HSE06 gives Bi on Ge's site next to a vacancy of Ge in diamond-cubic Ge (Fd-3m) (at the measured lattice, charge -2, spin 1/2, about Cs symmetry, nucleus: Ge with 3 Ge at 2.44 to 2.45 Å and 1 Bi at 2.73 Å, 4.62 Å from the atom with the most spin, mean of 2 alike) (remark: probably depends on the cell's size; sensitive to the k-mesh; the isotropic part lacks core polarization) a principal ⁷³Ge hyperfine value (smallest in size) of -1.29 MHz, a principal ⁷³Ge hyperfine value (middle in size) of -1.36 MHz and a principal ⁷³Ge hyperfine value (largest in size) of -5.40 MHz.